Computed values

orthorhombic V6W5Mo (Immm) / DFT-r2SCAN / a-axis lattice constant: 4.341 angstrom / b-axis lattice constant: 6.132 angstrom / cell parameter along the c axis: 12.97 angstrom / density: 12.71 g/cc / average nearest-neighbor distance ⟨dNN⟩: 2.647 angstrom / minimum distance between any two atoms: 2.643 angstrom
rhombohedral YWN3 (R3c) / DFT-r2SCAN / a-axis lattice constant: 5.544 angstrom / cell parameter along the c axis: 13.77 angstrom
trigonal Cd3SSe2 (P31m), N dopant on a Se site (site 2 of 2), N doping level: 25% / DFT-r2SCAN / a-axis lattice constant: 7.121 angstrom / cell parameter along the c axis: 6.884 angstrom / mean dopant–neighbour distance over the 4 closest atoms: 2.177 angstrom / relative change in mean atomic volume: -9.349 %
monoclinic Y2NiGe6 (Pm), La dopant on an Y site (10-fold site), sublattice concentration 1/8 / DFT-r2SCAN / a-axis lattice constant: 3.980 angstrom / b-axis lattice constant: 4.067 angstrom / cell parameter along the c axis: 10.97 angstrom / mean dopant–neighbour distance over the 10 closest atoms: 3.109 angstrom / relative change in mean atomic volume: 1.508 %
monoclinic HfTa2TiO8 (Cm), N dopant on an O site (site 4 of 8), sublattice concentration 1/24 / DFT-r2SCAN / a-axis lattice constant: 10.68 angstrom / b-axis lattice constant: 3.885 angstrom / cell parameter along the c axis: 8.042 angstrom / mean dopant–neighbour distance over the 3 closest atoms: 1.964 angstrom / relative change in mean atomic volume: 0.528 %
monoclinic Al2AsSb (Pm) / DFT-r2SCAN / a-axis lattice constant: 7.260 angstrom / b-axis lattice constant: 4.195 angstrom / cell parameter along the c axis: 10.28 angstrom
layered perovskite Sr2VO4, Sc dopant on a vanadium site, sublattice concentration 1/5 / DFT-r2SCAN / a-axis lattice constant: 3.844 angstrom / cell parameter along the c axis: 12.65 angstrom / mean dopant–neighbour distance over the 6 closest atoms: 2.058 angstrom / relative change in mean atomic volume: 2.220 %
cubic BaSi2, Na dopant on a Si site, sublattice concentration 1/16 / DFT-r2SCAN / a-axis lattice constant: 6.808 angstrom / mean dopant–neighbour distance over the 3 closest atoms: 2.739 angstrom / relative change in mean atomic volume: 3.174 %